Calculated properties

According to r2SCAN on HSE06 geometries, an oxygen divacancy (V_O–V_O) in wurtzite zinc oxide [P6₃mc, No. 186] (charge +1, spin 1/2, about C1 symmetry, nucleus: Zn with 3 O at 1.94 to 1.95 Å, with the most spin) (remark: this charge is never the stable one; the isotropic part lacks core polarization) has an a_iso(⁶⁷Zn) of 99.6 MHz and a ⁶⁷Zn dipolar hyperfine coupling T (A∥ = a_iso + 2T) of 6.42 MHz. According to PBEsol on HSE06 geometries, Ga-site Hg in InGaZnO₄ (IGZO) [P2/m, No. 10] (Ga and Zn ordered in rows, charge 0, spin 1/2, about Cs symmetry, nucleus: Zn with 5 O at 1.98 to 2.18 Å, 2.07 Å from the atom with the most spin, mean of 2 alike) (remark: the isotropic part lacks core polarization) has an a_iso(⁶⁷Zn) of -6.79 MHz and a ⁶⁷Zn dipolar hyperfine coupling T (A∥ = a_iso + 2T) of 1.02 MHz. According to PBEsol on HSE06 geometries, C on Si's site next to Zn on Si's site in diamond cubic Si [Fd-3m] (charge -1, spin 1/2, about Cs symmetry, nucleus: Zn with 1 C at 2.12 Å and 3 Si at 2.42 to 2.53 Å, part of the defect, 2.51 Å from the atom with the most spin) (remark: the isotropic part lacks core polarization) has an a_iso(⁶⁷Zn) of -4.41 MHz and a ⁶⁷Zn dipolar hyperfine coupling T (A∥ = a_iso + 2T) of 6.73 MHz. At the r2SCAN on HSE06 geometries level, Si-site Zn in sinoite (disilicon dinitride oxide) (charge +1, spin 3/2, about C1 symmetry, nucleus: Zn with 1 O at 1.81 Å and 3 N at 1.92 to 1.97 Å, part of the defect, 1.97 Å from the atom with the most spin) (remark: not fully relaxed; the isotropic part lacks core polarization) shows an a_iso(⁶⁷Zn) of -20.0 MHz and a ⁶⁷Zn dipolar hyperfine coupling T (A∥ = a_iso + 2T) of 2.40 MHz.